Computed values

When the gas-phase oxidative addition Pt(PF3)3 + HCl → PtHCl(PF3)3 is calculated with r2SCAN-D4//ωB97X-D3(BJ) (remark: the same calculation in ωB97M-V missed its lab check on transition metals' reaction enthalpies; the path may end in a higher isomer of the product), the reaction enthalpy at 298 K is -33.0 kJ/mol.
We ran PBE0-D3(BJ) on the gas-phase reaction Ni(dmamp)2 + H2O → Ni(OH)(dmamp) + Hdmamp (dmamp: 1-dimethylamino-2-methyl-2-propoxo) (remark: not checked against measurements; a ground state's spin is unsure) and found that its reaction enthalpy at 298 K is 75.7 kJ/mol and its reaction entropy at 298 K and 1 bar is 94 J/(mol K).
When the gas-phase reaction La(iPr-fmd)3 + HF → LaF(iPr-fmd)2 + HiPr-fmd (iPr-fmd: N,N'-diisopropylformamidinato) is calculated with r2SCAN-D4//PBE0-D3(BJ) (remark: not checked against measurements), the reaction enthalpy at 298 K is -48.2 kJ/mol.
When the gas-phase reaction MoHBr5 → MoBr4 + HBr is calculated with r2SCAN-D4//PBE0-D3(BJ) (remark: not checked against measurements), the reaction enthalpy at 298 K is -83.6 kJ/mol.